Computed values

[r²SCAN] fluorite CaF2, yttrium-for-calcium substitution (YCa), charge +1, atom: Ca with 8 F at 2.33 to 2.42 Å, 3.9 Å from the defect: net Bader charge on Ca in the ground state = 1.69 e, defect-induced change in the Bader charge on calcium = 0.00 e